1. Ca2Pt2Cd (Immm), (010) surface, 5.8 Å film: DFT-PBEsol vacuum work function 3.71 eV
2. Mn₂Hg₅, (100)-oriented slab, thickness ≈ 10 Å: DFT-r2SCAN (remark: doubtful) vacuum work function 4.13 eV
3. Ca₃Ir₄Sn₄(001) slab (I4̄3m), 8.0 Å slab: DFT-r2SCAN vacuum work function 4.35 eV
4. Ga3NPSb (Imm2), (100) surface, 5.5 Å film: r²SCAN+D3(BJ)-ATM vacuum work function 4.59 eV
5. Pd7SnGe2 (I4/mmm), (100) surface, 8.0 Å film: DFT-HSE06 vacuum work function 4.52 eV
6. SrNbO₃(001) slab (Pnma), 11.3 Å slab: DFT (LDA) vacuum work function 3.14 eV
7. kotulskite (palladium monotelluride) (P6₃/mmc), (101̄0) facet, 14.4 Å slab: DFT (LDA) vacuum work function 5.05 eV
8. Ta₄N₅(100) slab (I4/m), 10.2 Å slab: DFT-r2SCAN vacuum work function 2.99 eV
9. Rh₅NiAl₄(110) slab (P4/mmm), 4.2 Å slab: DFT-HSE06 vacuum work function 4.73 eV
10. YPdBC (P4/nmm), (100) surface, 11.1 Å film: BEEF-vdW vacuum work function 3.89 eV
11. Sc₃InN₄(100) slab (Pmmn), 8.0 Å slab: DFT-r2SCAN vacuum work function 3.71 eV
12. Zr₈Au(001) slab (I4/mmm), 8.4 Å slab: r²SCAN+SOC vacuum work function 3.58 eV
13. La₂SbSe(112̄0) slab (R3̄m), 6.6 Å slab: DFT-PBEsol vacuum work function 3.24 eV
14. TiNb₂C₂(110) slab (C2/c), 4.4 Å slab: DFT-PBEsol vacuum work function 3.30 eV
15. TaPdTe5 (Cmcm), sheet, 1 layer: rev-vdW-DF2 vacuum work function 4.93 eV
16. NaO3 (Imm2), (100) surface, 9.3 Å film: DFT (LDA) (remark: doubtful: the cells may differ in a second way, such as a distortion that only some of them made, so their differences needn't come from the stated change) vacuum work function 5.52 eV
17. Pd₂Zn₅, (100)-oriented slab, t ≈ 13 Å, outermost Zn atoms replaced with Li: DFT-r2SCAN vacuum work function 3.47 eV
18. NiAgCu2 (I4/mmm), (100) surface, 9.3 Å film: DFT-r2SCAN vacuum work function 4.59 eV
19. Sc₃AuAl₂, (110)-oriented slab, t ≈ 10 Å, outermost Al atoms replaced with Ga: HISS+SOC (remark: doubtful: this k-mesh is coarse for a metal) vacuum work function 3.94 eV
20. HfZrTi2N4 (P4mm), (110) surface, 8.8 Å film: DFT-HSE06 vacuum work function 2.08 eV
21. PdNiTe(010) slab (Pnma), 7.5 Å slab: DFT-r2SCAN vacuum work function 4.78 eV
22. In₄GaTe₅(100) slab (Immm), 8.6 Å slab: MS1 vacuum work function 4.47 eV
23. WReS3Se, sheet: DFT-PBEsol (remark: doubtful) vacuum work function 4.53 eV
24. Nb₂WMo, (110)-oriented slab, thickness ≈ 9 Å: DFT-r2SCAN vacuum work function 4.56 eV